First-principles data

- amorphous gallium zinc oxide with an atomic Ga:Zn ratio of 5:1, O atom (of those within 4 Å) whose 1s level changes most at an O vacancy holding one H (charge -1; with two electrons trapped on metals): HSE06 on r²SCAN geometries (remark: such values missed their lab check; a learned potential made the glass; some sites include a lasting rearrangement of the glass) mean ¹⁷O abs(C_Q), 15 sites bonded to 3 Ga 5.24 MHz